r2SCAN meta-GGA gives a nickel dopant on a calcium site in Cu2CaO3 (Pmmn) (1/8 substitution) a largest spin moment on one atom of 1.633 μB. DFT (PBEsol) predicts that Cs2VF2Br4 (I4/mmm) has a largest spin moment on one atom of 0.928 μB. HISS predicts that the (11-20) facet of MnKSbI6 (P312) (slab thickness = 11.3 Å) (remark: doubtful: the result may have an error that comes from the set-up or the analysis) has a largest spin moment on one atom of 4.706 μB. PBEsol+U gives the (11-20) facet of CrN2 (P-6m2) (slab thickness = 9.4 Å) (remark: doubtful) a largest spin moment on one atom of 3.105 μB.